Computed values

r2SCAN meta-GGA gives CuCoS2 [P21/m] a heat of formation of -0.4 eV/atom.

GW (G0W0 from r²SCAN) predicts that MgCdSn₂P₄ [I4̄, tetragonal] has a computed minimum vertical gap between the valence and conduction bands of 1.78 eV, a quasiparticle residue at the top of the valence band of 0.76, a QP weight at the CBM of 0.78, a computed E_g (with SOC) of 1.77 eV and a computed direct band gap with SOC of 1.77 eV.

r2SCAN meta-GGA gives CaPd₄Zn₂Al [R3̄m, rhombohedral] a plasma frequency of 5.89 eV, a root-mean-square Fermi velocity of 7.44 ×10⁵ m/s, a λ × ρ_0 of 11.3 ×10⁻¹⁶ Ω m², a smallest intraband plasma frequency of 4.82 eV, a Drude plasma energy (maximum over directions) of 6.36 eV and a product of resistivity and electron mean free path along the most favourable axis of 9.58 ×10⁻¹⁶ Ω m².

r²SCAN+rVV10 shifted to the HSE06 gap gives SmYO₂Br₂ [P4mm, tetragonal] an ordinary index n_o at 589 nm (E ⊥ c) of 2.07 and a n (E ∥ c, λ = 589 nm) of 1.98.

r2SCAN meta-GGA gives Ca₉Ge₃N₂ [P3̄m1, trigonal] a Ca-3d N(E_F) per eV per Ca atom of 0.23, a Ge-4s N(E_F) per eV per Ge atom of 0.005, a Ge-4p N(E_F) per eV per Ge atom of 1.27 and a N-2p N(E_F) per eV per N atom of 0.049.

r²SCAN+U gives RbVCl₂F [P4/mmm, tetragonal] an in-plane (ab) electron effective mass of 1.2 mₑ.

r2SCAN meta-GGA gives Sc₅Ta [Amm2, orthorhombic] an elastic modulus c44 of 28.7 GPa, an elastic modulus c55 of 39.2 GPa and an elastic modulus c66 of 36.3 GPa.

r2SCAN meta-GGA predicts that Cu₂InGaO₄ [P3̄m1, trigonal] has an average Bader charge of Cu of 0.58 e, an average Bader charge of In of 1.95 e, an average Bader charge of Ga of 1.97 e and an average Bader charge of O of -1.27 e.

r2SCAN meta-GGA gives GdAl₂Si₂ [P3̄m1, trigonal] a mean Bader atomic volume of gadolinium of 18.5 Å^3, a mean Bader atomic volume of aluminum of 8.4 Å^3 and a mean Bader atomic volume of silicon of 33.0 Å^3.

r2SCAN meta-GGA gives Hf₃CuAu₂Al₃ [P6̄2m, hexagonal] an average Bader charge of Hf of 1.68 e, an average Bader charge of Cu of -2.58 e, an average Bader charge of Au of -3.01 e and an average Bader charge of Al of 1.19 e.

r2SCAN meta-GGA predicts that Cs₃Pb₂F₇ [I4/mmm, tetragonal] has an electric field gradient V_zz at Pb of -3.91 ×10²¹ V/m² and a lead electric field gradient (EFG) asymmetry parameter of 0.00.

r2SCAN meta-GGA predicts that RuRh [P3̄m1, trigonal] has an Im ε_inter at ħω = 3 eV of 27 and an Im ε_inter at ħω = 5 eV of 6.5.